{"formula": "substitutional C at the Si site near the interface between SiO₂ and the polar faces of 4H-SiC", "case": "SiC side of interface 2 between C-face 4H-SiC(000-1) and SiO₂, depth 3.8 Å, site with bonds to 4 C", "xc": "DFT-HSE06", "remark": "one site in one model; its depth differs with its charge; this method missed its lab check", "isotropic C-13 hyperfine coupling of the atom with the largest spin density, charge state +1 [MHz]": 80.0}
{"formula": "O-vacancy defect near the Al₂O₃–4H-SiC(0001) interface", "case": "0.5 Å into the amorphous Al2O3 from interface 2, the C face, (000-1), of 4H-SiC against Al2O3, at a site bonded to 1 Al + 1 C", "xc": "DFT-HSE06", "remark": "one site in one model; this method missed its lab check", "isotropic C-13 hyperfine coupling of the atom with the largest spin density, charge state +1 [MHz]": 87.4}